| formula | system | method | shortest nonbonded distance from adsorbate H to surface Ru [Å] | largest change in Cl-H bond length on adsorption [Å] |
|---|---|---|---|---|
| HCl on Ru(0001)-(1×1)-H with H in fcc hollow sites | molecular adsorption, coverage 0.99 nm⁻² | r²SCAN+rVV10 | 3.08 | 0.009 |